Computed values

UIr2Si2 (P4/nmm, no. 129), (100) face, 4.1 Å film by PBEsol+SOC (remark: not the ground state) → theoretical band gap 0.00 eV [experiment: bulk UIr2Si2 (CaBe2Ge2 type, P4/nmm): band gap = 0 eV (a metal, no gap)]